DFT results

## amorphous InGaZnO4 (cooled at 270 K/ps), O atom (bonded to 2 Ga and 1 Zn; 3.42 Å from the defect) at interstitial H (charge +1; as a hydroxyl; nearest metals Ga at 2.3 Å, Zn at 2.5 Å, Zn at 2.7 Å, In at 2.8 Å and In at 3.5 Å)
r2SCAN meta-GGA results
remark: not checked against measurements; a learned potential made the glass; includes a lasting rearrangement of the glass; without the cell's charged background, about 0.2 eV higher per unit of positive charge; with the core hole its sign may differ
O 1s binding energy shift in the initial-state approximation, relative to the O mean in the pristine film: 0.47 eV
ΔE<sub>B</sub>(O 1s, initial state) with respect to the same site in the defect-free cell: 0.06 eV

## amorphous In-Ga-Zn oxide (In:Ga:Zn = 5:1:3), O atom (bonded to 2 In and 1 Ga; 3.45 Å from the defect) at interstitial H (charge +1; as a hydroxyl; nearest metals Zn at 2.4 Å, In at 2.5 Å, In at 2.8 Å, In at 3.0 Å and In at 3.1 Å)
r2SCAN meta-GGA results
remark: not checked against measurements; a learned potential made the glass; without the cell's charged background, about 0.2 eV higher per unit of positive charge; with the core hole its sign may differ
O 1s binding energy shift in the initial-state approximation, relative to the O mean in the pristine film: 0.06 eV
ΔE<sub>B</sub>(O 1s, initial state) with respect to the same site in the defect-free cell: 0.05 eV

## non-crystalline In–Ga–Zn oxide with [In]:[Ga]:[Zn] = 3:1:1, O atom (bonded to 4 In; 3.38 Å from the defect) at interstitial H (charge -1; as H on metal; nearest metals In at 1.8 Å, Ga at 1.8 Å, In at 3.1 Å, Ga at 3.1 Å and In at 3.4 Å)
r2SCAN meta-GGA results
remark: not checked against measurements; a learned potential made the glass; usually not the lowest form at this charge; without the cell's charged background, about 0.2 eV higher per unit of positive charge; with the core hole its sign may differ
O 1s binding energy shift in the initial-state approximation, relative to the O mean in the pristine film: -0.54 eV
ΔE<sub>B</sub>(O 1s, initial state) with respect to the same site in the defect-free cell: -0.05 eV

## a-InGaO (In:Ga = 1:2), O atom (bonded to 3 Ga; 1.79 Å from the defect) at an O vacancy holding two H (charge +2; as one H on metal and a hydroxyl; the missing O was bonded to 1 In and 2 Ga; nearest metals Ga at 1.8 Å, In at 2.1 Å, Ga at 2.2 Å, In at 3.3 Å and Ga at 3.6 Å)
r2SCAN meta-GGA results
remark: not checked against measurements; a learned potential made the glass; the structure isn't a minimum in HSE06; without the cell's charged background, about 0.2 eV higher per unit of positive charge; with the core hole its sign may differ
O 1s binding energy shift in the initial-state approximation, relative to the O mean in the pristine film: -0.06 eV
ΔE<sub>B</sub>(O 1s, initial state) with respect to the same site in the defect-free cell: 0.09 eV

## non-crystalline In–Ga–Zn oxide with [In]:[Ga]:[Zn] = 2:1:1, O atom (bonded to 3 In and 1 Ga; 2.55 Å from the defect) at interstitial H (charge +1; as a hydroxyl; nearest metals In at 2.4 Å, In at 2.5 Å, Ga at 2.6 Å, In at 2.8 Å and In at 3.0 Å)
r2SCAN meta-GGA results
remark: not checked against measurements; a learned potential made the glass; without the cell's charged background, about 0.2 eV higher per unit of positive charge; with the core hole its sign may differ
O 1s binding energy shift in the initial-state approximation, relative to the O mean in the pristine film: 0.52 eV
ΔE<sub>B</sub>(O 1s, initial state) with respect to the same site in the defect-free cell: 0.09 eV

## non-crystalline In–Ga–Zn oxide with [In]:[Ga]:[Zn] = 1:2:1, O atom (bonded to 1 In and 3 Ga; 3.27 Å from the defect) at an O vacancy (charge +2; the missing O was bonded to 1 In and 2 Ga; nearest metals In at 1.8 Å, Ga at 1.9 Å, Ga at 2.2 Å, Ga at 3.5 Å and Zn at 3.7 Å)
r2SCAN meta-GGA results
remark: not checked against measurements; a learned potential made the glass; includes a lasting rearrangement of the glass; without the cell's charged background, about 0.2 eV higher per unit of positive charge; with the core hole its sign may differ
O 1s binding energy shift in the initial-state approximation, relative to the O mean in the pristine film: 0.06 eV
ΔE<sub>B</sub>(O 1s, initial state) with respect to the same site in the defect-free cell: 0.11 eV

## a-InZnO (In:Zn = 1:1), O atom (bonded to 2 In and 2 Zn; 3.11 Å from the defect) at an O vacancy (charge +2; the missing O was bonded to 1 In and 3 Zn; nearest metals Zn at 1.9 Å, In at 2.1 Å, Zn at 2.2 Å, Zn at 3.1 Å and Zn at 3.2 Å)
r2SCAN meta-GGA results
remark: not checked against measurements; a learned potential made the glass; without the cell's charged background, about 0.2 eV higher per unit of positive charge; with the core hole its sign may differ
O 1s binding energy shift in the initial-state approximation, relative to the O mean in the pristine film: 0.10 eV
ΔE<sub>B</sub>(O 1s, initial state) with respect to the same site in the defect-free cell: 0.18 eV

## non-crystalline In–Ga–Zn oxide with [In]:[Ga]:[Zn] = 1:3:6, O atom (bonded to 1 Ga and 3 Zn; 3.75 Å from the defect) at interstitial H (charge -1; as H on metal; nearest metals Zn at 1.6 Å, Zn at 1.7 Å, Ga at 2.3 Å, Zn at 2.9 Å and Zn at 3.0 Å)
r2SCAN meta-GGA results
remark: not checked against measurements; a learned potential made the glass; usually not the lowest form at this charge; without the cell's charged background, about 0.2 eV higher per unit of positive charge; with the core hole its sign may differ
O 1s binding energy shift in the initial-state approximation, relative to the O mean in the pristine film: -0.08 eV
ΔE<sub>B</sub>(O 1s, initial state) with respect to the same site in the defect-free cell: -0.07 eV